Calculated properties

Task: estimate the PBE0@PBE result for the HInO2 (100) surface (space group Pmn2_1, orthorhombic) (5.0 Å thick).
Answer: electron affinity 3.98 eV

Task: estimate the RPBE result for the CuPt-ordered InGaAs2 (11-20) surface (8.3 Å thick).
Answer: ionisation energy 4.77 eV

Task: estimate the LDA result for a freestanding sheet of SnBiSbSe4 (space group R3m, rhombohedral) (2-layer-thick film).
Answer: cleavage energy Ecl 0.28 J m-2

Task: estimate the PBE result for Sc3AlN4 (space group R-3m).
Answer: cell volume per atom 10.7 Å³/atom